Calculated properties

Crystal  System  Functional  Remark  Result
Ru(Me-amd)2(CO)2 adsorbed on Ru(10-15) precovered with 5.9 Si per nm²  1.69 nm² cell, Me-amd: N,N'-dimethylacetamidinate  RPBE//rev-vdW-DF2  the same calculation in rev-vdW-DF2 missed its lab check on clean surfaces; an adsorbed state may be short-lived  ΔE_ads (negative for stable adsorption) 0.29 eV
AlH(CH3)2 adsorbed on Al/Ir-terminated IrAl(110) precovered with 7.8 CH3 per nm²  1.02 nm² cell  optB88-vdW//rev-vdW-DF2  the same calculation in rev-vdW-DF2 missed its lab check on clean surfaces; an adsorbed state may be short-lived  ΔE_ads (negative for stable adsorption) -0.60 eV
O3 adsorbed on α-cristobalite SiO2(101) with 4.9 NH2 per nm²  coverage 0.61 per nm², intact  RPBE-D3//r2SCAN+rVV10  not checked against measurements; the surface is metastable, as it has a lower form; at best metastable, as a reacted form is lower in r2SCAN+rVV10  binding energy to the surface (negative if bound) -0.33 eV
H2O on the (321) surface of molybdenum precovered with 1.2 C6H6 species per nm²  slab area 1.67 × 10⁻¹⁴ cm² per cell  RPBE//rev-vdW-DF2  the same calculation in rev-vdW-DF2 missed its lab check on clean surfaces  ΔE_ads (negative for stable adsorption) -0.51 eV